tetragonal β-Bi2O3 / r²SCAN for the defects, against the other code's G0W0 band edges / n-type dopability limit E_C − E_F (E_C from one-shot GW): -0.04 eV